compound & space group & theory & volume at 300 K with vibrations by a learned potential [Å³ per atom] \\
\hline
Mo₂RuAl₄B₂ & No. 59 & a learned potential, at 300 K with vibrations, on a structure that the potential relaxed and DFT didn't & 12.34 \\